DFT results

Task: estimate the DFT-r2SCAN result for Ca on Ga's site with added H near the interface of Al2O3 on GaN(0001) (3.3 Å deep in GaN, interface 1, Ga-face (0001) GaN/Al₂O₃) (remark: one site in one model; its depth differs with its charge; not checked against measurements).
Answer: energy gained by binding H, relative to interstitial H 5.1 Å into GaN, for EF at the GaN valence-band edge 1.32 eV, energy gained by moving H from an interstitial site 5.1 Å into GaN to the bound site, EF at the gap centre of GaN 1.66 eV and ΔEb (positive if bound) with respect to H_i 5.1 Å deep in the GaN, EF = E_CBM(GaN) 1.43 eV